DFT results

DFT-r2SCAN gives tetragonal Pt₆ZnSb (P4/mmm, No. 123) (ε_biax = +2.4% in the (001) plane, all other strains zero) a mean distance to the nearest neighbour of 2.809 Å, a shortest distance from Zn to its first shell of neighbours of 2.788 Å and a longest distance from Zn to its first shell of neighbours of 2.873 Å. r2SCAN+D3(BJ) gives trigonal Mg₂ScAs₂ (P3̄m1, No. 164) (ε_biax = -3% in the (101̄0) plane, all other strains zero) a mean distance to the nearest neighbour of 2.580 Å, a shortest distance from Mg to its first shell of neighbours of 2.524 Å and a longest distance from Mg to its first shell of neighbours of 2.650 Å.